DFT results

Within r2SCAN-D4/SMD//B3LYP-D4, the cleavage of the Si–O bond in the Sn silicate model cluster Si(OH)$_{3}$-OSn(OH)$_{3}$ by aqueous H$_{3}$PO$_{4}$ (with 3 extra explicit water molecules and 1 M etchant, via an associative route) (remark: this method missed its lab check; includes the metal's uptake of water; the metal may hold too few waters; forms with a further bridge, which can be much lower, were left out) is found to have a ΔG for forming the fourth intermediate, an adduct, from the isolated reactants at 25 °C of -9.2 kJ/mol.
Within ωB97M-V/C-PCM//B3LYP-D4, the cleavage of the Si–O bond by H$_{3}$PO$_{4}$ in water for the SiF$_{3}$-OSiH$_{3}$ cluster model of SiO$_{2}$ (with 2 extra explicit water molecules and 1 M etchant, via an associative route) (remark: this method missed its lab check) is found to have a ΔG for forming the fourth intermediate, an adduct, from the isolated reactants at 25 °C of 41.9 kJ/mol, a ΔG(TS5, Si-O breaking) at 25 °C relative to separated reactants of 61.3 kJ/mol and a relative free energy of the product complex (PC) at 25 °C, with the sum of the isolated reactants set to zero of 39.5 kJ/mol.
the cleavage of the Si–N bond in the silicon nitride model cluster Si(NH$_{2}$)F$_{2}$-N(SiH$_{3}$)$_{2}$ by aqueous HF$_{2}$⁻ in the presence of NH$_{4}$⁺ (3 extra explicit H2O, [preassociated etchant] = 1 M, associative mechanism) was studied in LC-ωPBE-D3(BJ)/SMD//B3LYP-D4 (remark: this method missed its lab check), where its ΔG for forming the fourth intermediate, an adduct, from the isolated reactants at 25 °C equals -42.8 kJ/mol, its ΔG(TS5, Si-N breaking) at 25 °C relative to separated reactants equals -21.8 kJ/mol and its relative free energy of the product complex (PC) at 25 °C, with the sum of the isolated reactants set to zero equals -98.8 kJ/mol.
the HF/H$_{3}$PO$_{4}$-driven aqueous cleavage of the Si-O bond in the SiO_xN_y model cluster Si(NH$_{2}$)$_{2}$(OH)-OSiH$_{3}$ (3 extra explicit H2O, [preassociated etchant] = 1 M, associative mechanism) was studied in r2SCAN-D4/SMD//B3LYP-D4 (remark: this method missed its lab check), where its ΔG for forming the fourth intermediate, an adduct, from the isolated reactants at 25 °C equals -80.2 kJ/mol, its ΔG for forming the fifth intermediate, an adduct, from the separate reactants at 25 °C equals -69.6 kJ/mol, its G(TS6, Si-O breaking) − G(separated reactants) at 25 °C equals -45.9 kJ/mol and its relative free energy of the product complex (PC) at 25 °C, with the sum of the isolated reactants set to zero equals -83.7 kJ/mol.
Within PBE0-D3(BJ)/SMD//B3LYP-D4, the aqueous cleavage of the Si-N bond of Si(NH2)(OH)2-NH2 (a cluster model of silicon nitride) by OH⁻ (3 further explicit waters, etchant at 1 mol/L, associative path) (remark: this method missed its lab check) is found to have a ΔG for forming the fourth intermediate, an adduct, from the isolated reactants at 25 °C of 5.5 kJ/mol and a relative Gibbs energy of TS4 (Si-N bond breaking, 25 °C, separated reactants set to zero) of 8.4 kJ/mol.
Within LC-ωPBE-D3(BJ)/SMD//B3LYP-D4, the HF/H$_{3}$PO$_{4}$-driven aqueous cleavage of the Si-N bond in the SiO_xN_y model cluster Si(OSiH$_{3}$)(NH$_{2}$)$_{2}$-NHSiH$_{3}$ (3 extra explicit H2O, [preassociated etchant] = 1 M, associative mechanism) (remark: this method missed its lab check) is found to have a ΔG for forming the fourth intermediate, an adduct, from the isolated reactants at 25 °C of -116.3 kJ/mol, a ΔG(TS5, Si-N breaking) at 25 °C relative to separated reactants of -77.2 kJ/mol and a relative free energy of the product complex (PC) at 25 °C, with the sum of the isolated reactants set to zero of -94.8 kJ/mol.